Computed values

[GGA-PBEsol] NaLiZnS2 [P3m1]: G_VRH = 25.51 GPa, Young's modulus E in the Hill approximation = 63.97 GPa, Poisson's ratio (Voigt–Reuss–Hill average) = 0.254, vL (polycrystal) = 5.116 km s⁻¹, speed of sound (shear waves, polycrystal) = 2.938 km s⁻¹, Debye temperature from elastic constants = 371.3 K
[MACE-MPA-0 (machine-learned potential)] MgIrRuCoC [Pmmm]: G_VRH = 101.5 GPa, Young's modulus E in the Hill approximation = 262.1 GPa, Poisson's ratio (Voigt–Reuss–Hill average) = 0.292, vL (polycrystal) = 5.770 km s⁻¹, speed of sound (shear waves, polycrystal) = 3.130 km s⁻¹, Debye temperature from elastic constants = 448.5 K
[PET-OMat-S (machine-learned potential)] In2Au4SbAs [I4/mmm]: G_VRH = 8.76 GPa, Young's modulus E in the Hill approximation = 25.21 GPa, Poisson's ratio (Voigt–Reuss–Hill average) = 0.438
[r²SCAN] NaAgI6 [P-1]: G_VRH = 3.69 GPa, Young's modulus E in the Hill approximation = 9.47 GPa, Poisson's ratio (Voigt–Reuss–Hill average) = 0.282, vL (polycrystal) = 1.714 km s⁻¹, speed of sound (shear waves, polycrystal) = 0.944 km s⁻¹
[MACE-MPA-0 (machine-learned potential)] Pt2Ni2GeSi [P4mm]: G_VRH = 19.00 GPa, Young's modulus E in the Hill approximation = 55.10 GPa, single-crystal elastic constant C11 = 217.0 GPa, single-crystal elastic constant C12 = 167.8 GPa, single-crystal elastic constant C13 = 154.3 GPa, single-crystal elastic constant C33 = 274.1 GPa
[PET-OMat-S (machine-learned potential)] Sc5Ag4Sn [P4/mmm]: G_VRH = 20.69 GPa, Young's modulus E in the Hill approximation = 56.87 GPa, single-crystal elastic constant C11 = 83.97 GPa, single-crystal elastic constant C12 = 70.65 GPa, single-crystal elastic constant C13 = 70.38 GPa, single-crystal elastic constant C33 = 87.00 GPa
[GGA-PBEsol] CdZnSSe [P63mc]: G_VRH = 21.77 GPa, Young's modulus E in the Hill approximation = 58.55 GPa, single-crystal elastic constant C11 = 92.69 GPa, single-crystal elastic constant C12 = 50.68 GPa, single-crystal elastic constant C13 = 42.29 GPa
[PET-OMat-S (machine-learned potential)] Pd9InPb2 [P-3m1]: G_VRH = 43.20 GPa, Young's modulus E in the Hill approximation = 116.6 GPa, single-crystal elastic constant C11 = 196.6 GPa, single-crystal elastic constant C12 = 100.6 GPa, single-crystal elastic constant C13 = 90.57 GPa, single-crystal elastic constant C33 = 204.5 GPa